{"compound": "Co1 O6 Pb2 U1", "space_group": "Fm-3m", "method": "hybrid DFT (HSE06)", "remark": "doubtful", "calculated band gap [eV]": 0.00}
{"compound": "ordered MgSi0.5Ge0.5P0.5As1.5", "space_group": "P1", "method": "hybrid DFT (HSE06)", "calculated band gap [eV]": 1.95}
{"compound": "Ca3 Ga2 Pt4", "space_group": "C2/m", "system": "(010) facet, 4.2 Å thick film", "method": "DFT (r2SCAN)", "calculated band gap [eV]": 0.00}
{"compound": "D03 Fe3Ge", "system": "(110) facet, 4.0 Å thick film", "method": "DFT (r2SCAN)", "calculated band gap [eV]": 0.00}
{"compound": "Au1 Cu1 Sn2", "space_group": "R-3", "system": "(11-20) facet, 11.0 Å thick film", "method": "DFT (r2SCAN)", "calculated band gap [eV]": 0.00}
{"compound": "B1 F6 K2", "space_group": "Cm", "system": "(010) facet, 7.8 Å thick film", "method": "r2SCAN+rVV10", "calculated band gap [eV]": 0.00}
{"compound": "Ga4 Sc1 Zr1", "space_group": "Imm2", "system": "(010) facet, 13.1 Å thick film", "method": "HSE12", "calculated band gap [eV]": 0.00}
{"compound": "BaEu2NiO5", "space_group": "Immm", "method": "hybrid DFT (HSE06)", "remark": "doubtful", "calculated band gap [eV]": 0.91}
{"compound": "Pt2Si3", "space_group": "P63/mmc", "system": "(10-10) surface, 6.8 Å film", "method": "DFT (r2SCAN)", "calculated band gap [eV]": 0.00}
{"compound": "Ce4 O3 S5", "space_group": "P-43m", "method": "r2SCANh", "calculated band gap [eV]": 1.49}
{"compound": "HfNb5C4", "space_group": "C2/m", "system": "(100) surface, 13.2 Å film", "method": "HSEsol", "calculated band gap [eV]": 0.00}
{"compound": "In4 Pd5 Zr1", "space_group": "P4/mmm", "system": "(110) facet, 4.7 Å thick film", "method": "DFT-PBEsol", "calculated band gap [eV]": 0.00}
{"compound": "Heusler HfNi2Al", "method": "hybrid DFT (HSE06)", "calculated band gap [eV]": 0.00, "expt.": "band gap 0 eV (Heusler, a metal, no gap)"}
{"compound": "Bi2 Lu1 O8 Y1", "space_group": "C2", "method": "DFT (r2SCAN)", "calculated band gap [eV]": 1.10}
{"compound": "Cu2 Pd1 Ti2", "space_group": "P4/nmm", "method": "hybrid DFT (HSE06)", "calculated band gap [eV]": 0.00}
{"compound": "Ag1 Cu1 S6", "space_group": "C2/m", "method": "HISS", "calculated band gap [eV]": 0.00}